Calculated properties

C2H4N2Se2 (P21/c); r2SCAN+D3(BJ); CBM effective mass: 1.12 mₑ
C6H5ClN2 (P-1); EV93 (remark: doubtful); CBM effective mass: 6.62 mₑ
Ba₆SbP₅ (P31m); BLYP; CBM effective mass: 0.34 mₑ
Cu3AgCd2Si2Se4Te4 (C2); r²SCAN; CBM effective mass: 0.10 mₑ
Ti₄Pb₂O₉F₂ (C2/m), (010) in-plane biaxial strain of -2%; r²SCAN; CBM effective mass: 1.74 mₑ
ZnLi₂GeS₂Se₂ (Fmm2); PBEsol (remark: doubtful); CBM effective mass: 0.22 mₑ
CO₂ (Pbcn), under an applied pressure of 4 GPa; HLE17 (remark: doubtful); CBM effective mass: 2.89 mₑ
Ag₄SF₂ (I4/mmm); HLE17; CBM effective mass: 0.46 mₑ
Bi₄Ir₄TeS₃ (R3); MS-B86bl; CBM effective mass: 0.38 mₑ
WSSe (Pm), uniaxially strained by +1.5% along [001]; rev-vdW-DF2 (remark: doubtful); CBM effective mass: 0.51 mₑ
C₆H₆O₇ (P2₁2₁2₁), under an applied pressure of 1.5 GPa; rVV10 (remark: doubtful); CBM effective mass: 5.29 mₑ
BaAl2O4 (P6322), +2.4% uniaxial strain along [0001]; r²SCAN; CBM effective mass: 0.45 mₑ
Zn4SSe3 (Amm2); r²SCAN; CBM effective mass: 0.14 mₑ
GaIn₃Se₃S (R3m), shear strain of +3.6% between the [112̄0] and [0001] directions; rev-vdW-DF2 (remark: doubtful: the gap is so narrow that the bands may be inverted); CBM effective mass: 0.06 mₑ
C4H7I2NTe2 (Cc); PBEsol (remark: doubtful); CBM effective mass: 1.88 mₑ
COS (R3m), under an applied pressure of 1.5 GPa; r2SCAN+rVV10; CBM effective mass: 1.43 mₑ
Al₂GaInAu₄S₈ (Amm2); TASK; CBM effective mass: 0.21 mₑ
MoW₃O₁₂ (Pmm2), (010) in-plane biaxial strain of +0.5%; r²SCAN (remark: doubtful); CBM effective mass: 0.27 mₑ
C22F14 (P21/c), -3% biaxial strain in the (010) plane; LDA; CBM effective mass: 3.02 mₑ
TiCu₂Se₂Te (Imm2), (001) in-plane biaxial strain of +3%; SCAN+rVV10 (remark: doubtful); CBM effective mass: 1.29 mₑ
CH₆BF₄N₃ (R3m), under an applied pressure of 2 GPa; PBEsol+D3(BJ); CBM effective mass: 2.08 mₑ
AlCdSbS (R3m); TASK; CBM effective mass: 0.22 mₑ
C₁₈H₄Cl₄N₄S₄ (P1̄), under an applied pressure of 2 GPa; r2SCAN+SOC (remark: doubtful); CBM effective mass: 1.42 mₑ
GeSc2Te4 (I-4); revTPSS; CBM effective mass: 0.77 mₑ
GaAgLiBO₄ (I4̄); PBEsol; CBM effective mass: 0.39 mₑ
Pb3CdSSe3 (Imm2), +2% uniaxial strain along [100], other dimensions held; PBEsol; CBM effective mass: 0.17 mₑ
Sr₂CdO₃ (C2/m); PBEsol+D3(BJ); CBM effective mass: 0.28 mₑ
ZrSnPb₂O₆ (P4/mmm); r²SCAN; CBM effective mass: 0.30 mₑ
YSCl (Pmmn); MGGAC (remark: doubtful); CBM effective mass: 0.79 mₑ
Al₃In₄P₆Sb (R3m); r2SCAN+rVV10; CBM effective mass: 0.13 mₑ
cubic BaTiO3 (Pm-3m); PBEsol; CBM effective mass: 0.57 mₑ; vs measured: BaTiO3 (phase not stated): electron mass = 10 m_e (smallest effective mass, slightly oxygen-deficient)
MgSnPb₂Te₄ (R3̄m); PBEsol; CBM effective mass: 0.15 mₑ